r2SCAN+rVV10 predicts that CaThBr6 (space group Pmma) (remark: doubtful: it includes the strain energy of another functional's geometry) has a heat of formation of -2.3 eV/atom. PBEsol predicts that BaLa₃ (space group P4/mmm) has a heat of formation of 0.1 eV/atom. r2SCAN+rVV10 predicts that Sn₃Ge₄C (space group P3m1) has a heat of formation of 0.4 eV/atom. revTPSS gives Ca₂Ir₄InGe₃ (space group P4̄m2) (remark: doubtful: it includes the strain energy of another functional's geometry) a heat of formation of -0.5 eV/atom. r2SCAN gives Sr₂Ni₂Sn₂N (space group C2/m) a heat of formation of -0.6 eV/atom. HSE06 gives SrH₂PbO₂Br₂ (space group Cm) a heat of formation of -1.6 eV/atom. r2SCAN predicts that Ti₃VO₈ (space group C222) has a heat of formation of -3.2 eV/atom. rev-vdW-DF2 predicts that IrBr₃ (space group C2/m) has a heat of formation of -0.5 eV/atom. In experiments on it, the formation enthalpy is -33.1 kcal/mol (298 K). PET-OMat-S (machine-learned potential) predicts that TiV₂Cr (space group P4/mmm) has a heat of formation of 0.0 eV/atom. r2SCAN+rVV10 predicts that K2NiCl5 (space group I4mm) has a heat of formation of -1.6 eV/atom. LDA predicts that Heusler TaNi₂Al (remark: doubtful: it includes the strain energy of another functional's geometry) has a heat of formation of -0.5 eV/atom. r2SCAN-L gives WRhPtNi (space group I4̄m2) (remark: doubtful: it includes the strain energy of another functional's geometry) a heat of formation of -0.2 eV/atom.